Simulation summary

- AlBN₂ (space group C2/m, #12): rVV10 V/N 11.5 Å3/atom
- ordered WSe₁.₂₅Te₀.₇₅ (space group P3m1, #156): HSE06@PBE computed energy gap 0.91 eV